| Compound | Case | Method | Wiberg bond order (WBO) of the indium–oxygen bond to the leaving group | net atomic charge of the indium centre from intrinsic atomic orbitals [e] | IAO charge q(O) of the leaving atom [e] |
|---|---|---|---|---|---|
| TS-4 in the aqueous HF2⁻ etching of In2O3, modelled as In-O bond cleavage in the InCl2(H2O)-OIn(OH)2(H2O) cluster | 3 further explicit waters, etchant at 1 mol/L, a path on which the metal first binds the new group; at this point: In-O breaks and H transfer | ωB97M-V/SMD//B3LYP-D4 | 0.15 | 1.36 | -0.67 |